DFT results

Q: What does r2SCAN meta-GGA give for ErCuP$_2$ (space group Pnma) (remark: 4f moments left out)?
A: The magnetization M is 0.00 μB per atom.

Q: What does r²SCAN+rVV10 give for bismuth oxytelluride (space group I4/mmm)?
A: The magnetization M is 0.00 μB per atom.

Task: estimate the r2SCAN meta-GGA result for LaBi$_3$O$_4$S$_2$ (space group C2/m).
Answer: magnetization M 0.00 μB per atom

Q: What does HSE06 hybrid DFT give for CuAlGe2As4 (space group I-4)?
A: The magnetization M is 0.00 μB per atom.

Task: estimate the vdW-DF-cx result for BaPb$_2$Cl$_6$ (space group P$\bar{6}$2m).
Answer: magnetization M 0.00 μB per atom

Task: estimate the r²SCAN+rVV10 result for BaSeS (space group C2).
Answer: magnetization M 0.00 μB per atom

Task: estimate the r2SCAN meta-GGA result for MgZnSi$_2$O$_6$ (space group Pbcn).
Answer: magnetization M 0.00 μB per atom

Task: estimate the r²SCAN+rVV10 result for PtSbS (space group P2$_1$3).
Answer: magnetization M 0.00 μB per atom

Task: estimate the r2SCAN meta-GGA result for Y$_4$AsS$_3$ (space group I4/mmm).
Answer: magnetization M 0.00 μB per atom

Q: What does r2SCAN meta-GGA give for ZrV$_2$H$_4$ (space group I4$_1$/a) (remark: the magnetic order is undecided)?
A: The magnetization M is 0.00 μB per atom.

Q: What does r2SCAN meta-GGA give for Li3PdAl (space group R3m)?
A: The magnetization M is 0.00 μB per atom.

Q: What does r²SCAN+rVV10 give for dipotassium molybdate (space group C2/m)?
A: The magnetization M is 0.00 μB per atom.

Task: estimate the r2SCAN meta-GGA result for Hf2Ta4Pd (space group I4/mmm).
Answer: magnetization M 0.00 μB per atom

Q: What does r2SCAN meta-GGA give for Li$_2$CuTaS$_4$ (space group P$\bar{4}$2m)?
A: The magnetization M is 0.00 μB per atom.

Task: estimate the r2SCAN meta-GGA result for Zn$_4$N$_2$Te (space group R3).
Answer: magnetization M 0.00 μB per atom

Q: What does r2SCAN meta-GGA give for Bi$_2$SnTe$_2$ (space group R$\bar{3}$m)?
A: The magnetization M is 0.00 μB per atom.